First-principles data

When an interstitial O atom close to the interface of a-Al2O3 with bixbyite-type In2O3(001) (0.0 Å into the amorphous Al2O3 from interface 2, bonded to 2 Al + 1 O at charge +2, bonded to 4 In at charge -2, Fermi level at the VBM of bixbyite In2O3, against O2 molecules) is calculated with r²SCAN (remark: one site in one model; its depth differs with its charge; not checked against measurements), the defect formation energy in charge state -1 is 3.34 eV.

We ran optB88-vdW//rev-vdW-DF2 on CHOH adsorbed on CH3C-precovered Ir(111) with 5.8 CH3C per nm² (1.03 nm² cell) (remark: the same calculation in rev-vdW-DF2 missed its lab check on clean surfaces) and found that its reaction energy to form it from the gases CH4, H2O and H2 is 1.20 eV and its ΔE_ads relative to the clean surface (positive = weaker adsorption) is 0.28 eV.